Simulation summary

Formula; Space group; System; Functional; Remark; Result
CrPtF6; P-1; in the CuPtF6 lattice; r²SCAN; doubtful; mean electron mass 1.60 electron masses
Ag3CuSe2; R32; (11-20) plane strained biaxially by -1.5%; DFT-LDA; -; "density of states within about 0.2 eV of the Fermi level 0.049 states/eV per atom; energy relative to the unstrained cell 3.078 meV/atom; mean in-plane stress, positive in tension -1.724 GPa"
MnNi5Cu6; Immm; at 3 GPa; r2SCAN+rVV10; -; "density of states within about 0.4 eV of the Fermi level 0.841 states/eV per atom; spin polarisation near the Fermi level -43.18 %; largest spin moment on one atom 3.817 μB"
Ni3AlS4; I-42m; -; r²SCAN; -; volume 16.5 Å³ per atom
Ir5GaAl4; P4/mmm; -; PET-OMat-S (machine-learned potential); -; volume 13.8 Å³ per atom
Ag2O3; Fdd2; (100) plane strained biaxially by -1%; HSE; -; calculated band gap 1.72 eV
Zr2ZnAl; Pmmm; -; GAM; -; "density of states within about 0.2 eV of the Fermi level 0.786 states/eV per atom; mean Fermi velocity 2.890 10⁵ m/s; shear modulus (Hill average) 54.68 GPa; Young's modulus (Hill average) 140.4 GPa; Poisson's ratio (Hill average) 0.284; longitudinal speed of sound in a polycrystal 5.493 km/s"
C8H6Te2; P21/c; at 1 GPa; HSE06+D3; -; volume 12.8 Å³ per atom
ZrGeO4; Cm; in the TiGeO4 lattice; HSE; -; calculated band gap 5.33 eV
ZnGa3; Cmmm; -; r2SCAN-L; doubtful: it includes the strain energy of another functional's geometry; energy of formation 0.13 eV per atom
Cu2SnS2Te; Imm2; -; HSE; doubtful: it includes the strain energy of another functional's geometry; energy of formation -0.35 eV per atom
PtPd2Ni4; R3m; FM; GGA-PBEsol; -; volume 12.5 Å³ per atom
CoPd3Ni; Cm; -; GGA-PBEsol; -; "density 11.10 g/cm³; mean distance to the nearest neighbour 2.589 Å; lattice constant a 8.331 Å; lattice constant b 3.728 Å; lattice constant c 5.862 Å; β of the conventional cell 134.1 °"
C4H12F4O2Se2Sn2; P-1; at a pressure of 1.5 GPa; PET-OMat-S+D3(BJ) (machine-learned potential); -; volume 10.9 Å³ per atom
MgCd2ZnTe4; R3m; R3m atomic arrangement with 20% mixed pairs; r²SCAN; -; energy of formation -0.67 eV per atom
In4GaSb5; R-3m; -; MGGAC; -; density of states within about 0.2 eV of the Fermi level 0.560 states/eV per atom
L12 VPd3; -; (001) plane strained biaxially by -0.5%; r2SCAN-L; doubtful; mean Fermi velocity 2.498 10⁵ m/s
corundum-type Ga2O3; -; under +0.75% shear between [0001] and [11-20]; GFN1-xTB (tight binding); -; "energy relative to the unstrained cell 0.013 meV/atom; shear stress 0.055 GPa"
C2H4N2O2; P21/c; at a pressure of 6 GPa; HSE06+D3; -; mean electron mass 1.03 electron masses
Cr2CoB2; Immm; -; r²SCAN; -; "density 7.123 g/cm³; mean distance to the nearest neighbour 1.967 Å; lattice constant a 3.008 Å; lattice constant b 4.343 Å; lattice constant c 6.585 Å; mean distance from the Cr site to its 15 nearest neighbours 2.468 Å"
W2V2SSe7; P3m1; -; HSE06+D3(BJ); -; calculated band gap 0.00 eV
IrAlCl6; C2/m; -; r2SCAN+rVV10; doubtful; hole mass (harmonic mean over directions) 2.851 m_e
Bi2OS2; P4/nmm; -; TASK; -; mean electron mass 0.23 electron masses
MoPd3Si2; P4/mmm; -; GGA-PBEsol; -; "elastic constant C33 246.6 GPa; elastic constant C44 54.32 GPa; Poisson's ratio (Hill average) 0.401; longitudinal speed of sound in a polycrystal 5.360 km/s; transverse speed of sound in a polycrystal 2.183 km/s; elastic Debye temperature 305.5 K"